Calculations on a neutral Ga vacancy (site 2 of 3) in InGa2As3 [Pmm2] (24-atom cell, from the pure elements) with PET-MAD-S 1.6+D3(BJ) (machine-learned potential) yield a ΔEf of 3.63 eV.

With r2SCAN+SOC, we obtain for a neutral Sn-on-Sc antisite (Sn_Sc) (14-fold site) in rhombohedral SnRh₂RuSc₄ [#166] (32-atom supercell, referenced to the pure elements) (remark: doubtful: it includes the strain energy of another functional's geometry) a ΔEf of 0.76 eV.

Calculations on a neutral Mn-site vacancy (V_Mn) (12-fold site) in monoclinic Mn₁₂Ti [#12] (supercell of 26 atoms, under titanium-rich conditions) with LDA (remark: doubtful: it includes the strain energy of another functional's geometry) yield a ΔEf of 2.10 eV.

Calculations on a neutral Nb-site vacancy (V_Nb) (5-fold site) in monoclinic Nb₂AlScO₈ [#8] (36-atom supercell, referenced to the pure elements) with HSE06 yield a ΔEf of 18.03 eV.

Calculations on a neutral Co-site vacancy (V_Co) (next to 4 Co and 4 Fe) in rhombohedral Co₄Fe₃ [#160] (supercell of 28 atoms, under cobalt-rich conditions) with SOGGA (remark: doubtful: it includes the strain energy of another functional's geometry) yield a ΔEf of 1.87 eV.

Calculations on a neutral In vacancy (site 3 of 4) in In4Ga2AsSb5 [P3m1] (36-atom cell, from the pure elements) with SOGGA (remark: doubtful: it includes the strain energy of another functional's geometry) yield a ΔEf of 1.85 eV.

With MS0, we obtain for a neutral W-site vacancy (v_W) in cubic WV₂ [#227] (supercell of 24 atoms, under tungsten-rich conditions) a ΔEf of 5.81 eV.

With HSE06, we obtain for a neutral H interstitial in BeCdHg6Se8 [P-42m] (32-atom cell, from the pure elements) (remark: doubtful: it includes the strain energy of another functional's geometry) a ΔEf of 1.46 eV.

With r²SCAN, we obtain for a neutral O interstitial (Oᵢ) in monoclinic Ca₂Sr₅ [#12] (supercell of 28 atoms, under calcium-rich conditions) a ΔEf of -5.60 eV.

Calculations on a neutral Si-site vacancy (V_Si) in orthorhombic Ge₃Si₂C₃ [#42] (64-atom supercell, referenced to the pure elements) with LAK (remark: doubtful: it includes the strain energy of another functional's geometry) yield a ΔEf of 2.40 eV.

Calculations on a neutral P-on-Sb antisite (P_Sb) in trigonal AlInPSb [#156] (36-atom supercell, referenced to the pure elements) with HSE06 (remark: doubtful: it includes the strain energy of another functional's geometry) yield a ΔEf of -0.77 eV.

Calculations on a neutral Ge-on-Ga antisite (Ge_Ga) in tetragonal GaZn₂LaGe [#129] (40-atom supercell, referenced to the pure elements) with SevenNet-0 (machine-learned potential) yield a ΔEf of 0.07 eV.

With r²SCAN, we obtain for a neutral Ge-site vacancy (V_Ge) (site 3 of 3) in monoclinic NiSrGe₂ [#10] (32-atom supercell, referenced to the pure elements) a ΔEf of 1.81 eV.

With SevenNet-0 (machine-learned potential), we obtain for a neutral La-site vacancy (V_La) (next to 1 As, 2 S and 3 Te) in rhombohedral La₈AsTe₄S₃ [#166] (32-atom supercell, referenced to the pure elements) a ΔEf of 1.78 eV.

Calculations on a neutral O interstitial (Oᵢ) in rhombohedral Zn₅CdS₅Se [#146] (24-atom supercell, referenced to the pure elements) with MACE-MPA-0 (machine-learned potential) yield a ΔEf of -0.28 eV.

With LDA, we obtain for neutral interstitial S (Sᵢ) in triclinic H₈CdC₄N₆S₄ [#2] (46-atom supercell, referenced to the pure elements) (remark: doubtful: it includes the strain energy of another functional's geometry) a ΔEf of 0.68 eV.